Calculated properties

* triclinic CuGd₃O₆ (space group P1̄), element: Cu: harmonic phonons (r2SCAN+U, with PBEsol's Born charges) root-mean-square displacement of Cu along one axis at 0 K by r2SCAN+U 0.0363 Å, root-mean-square displacement of Cu along one axis at 298 K by r2SCAN+U 0.065 Å, lowest frequency by r2SCAN+U among the optical phonons at the zone's centre and the waves that double the cell 45 cm⁻¹